Crystal	Symmetry	Case	Method	Remark	Result
Ti4Rh5Ni	P4/mmm	-	DFT-PBEsol	doubtful	largest local spin magnetic moment μ$_{spin}$ 0.174 μ_B
orthorhombic lithium vanadium oxide (Li$_3$VO$_3$)	Fmm2, no. 42	-	PBE+U	-	largest local spin magnetic moment μ$_{spin}$ 1.700 μ_B
Mn2SSe	P3m1	+1.6% biaxial strain in the (10-10) plane, other dimensions held	DFT-PBE	not the ground state	largest local spin magnetic moment μ$_{spin}$ 4.750 μ_B; E$_{strain}$ 4.106 meV/atom; average in-plane normal stress (+ tensile, − compressive) 1.770 GPa
CsLi3Gd2Te5	Cmcm	-	PBE+U	-	largest local spin magnetic moment μ$_{spin}$ 6.880 μ_B